Calculated properties

We ran DFT-HSE06 on CsPt3IrTe2S6 (P-3m1) and found that its computed Eg is 1.60 eV.